TiNiAl2 (P3m1), (11-20) surface, 7.0 Å film by HSE06 hybrid DFT → calculated band gap 0.0 eV
Mg4IrPdIn2 (P-6m2), (11-20) surface, 9.2 Å film by HSE06 hybrid DFT → calculated band gap 0.0 eV
trigonal Ta4W2Mo3 (10-10) (P-3m1, trigonal), film thickness 3.9 Å by HSE06 hybrid DFT → calculated band gap 0.0 eV
monoclinic CdZn2S3 (Cc, monoclinic) by SOGGA → calculated band gap 1.6 eV
orthorhombic Pd2Bi (Cmc21, orthorhombic) by HSE06 hybrid DFT → calculated band gap 0.0 eV; vs measured: Pd2Bi (phase not stated): band gap 0 eV (a metal, no gap)
orthorhombic AISe by HSEsol → calculated band gap 1.0 eV; vs measured: AgInSe2 (chalcopyrite, I-42d): band gap 1.24 eV (direct)
SbSeCl (P63mc), sheet, 3 layers by rVV10 (remark: doubtful: the gap is so narrow that the bands may be crossed or inverted) → calculated band gap 0.1 eV
cubic BaPdGa (P213, cubic) by r2SCAN+SOC → calculated band gap 0.0 eV
BaZn3Ga (I4mm), (100) surface, 6.7 Å film by HSE06 hybrid DFT → calculated band gap 0.0 eV
Rh2Ni3, film with its surfaces parallel to the (0001) planes, thickness ≈ 10 Å, indexed as {111} in the underlying cubic cell, Pt substituted for the outermost Ni by HISS → calculated band gap 0.0 eV
Ti2TaGe (P4/mmm), (110) surface, 9.4 Å film by HSE06 hybrid DFT → calculated band gap 0.0 eV
monoclinic Sr2GaGeN (P21/m, monoclinic) by HSE06 hybrid DFT → calculated band gap 0.5 eV